[optB88-vdW//rev-vdW-DF2] elementary step cyclo[C(CHCH)CHCHCHCHCH]* → cyclo[C(CHCH)CCHCHCHCH]* + H* on the Mo(321) surface (remark: the same calculation in rev-vdW-DF2 missed its lab check): activation barrier from the adsorbed reactant = 0.94 eV
[rev-vdW-DF2] CCCCC* dissociation into CCCC* and C* on Ru(101̄5) (remark: this method missed its lab check): activation barrier from the adsorbed reactant = 1.06 eV